When a substitutional Bi impurity at the Mg site (Bi_Mg) in orthorhombic MgVO3 [#63] (on 1 of 6 sublattice sites) is calculated with r²SCAN+rVV10, the total spin magnetic moment of the cell is 7 Bohr magnetons and the max. atomic spin moment ms is 0.814 Bohr magnetons.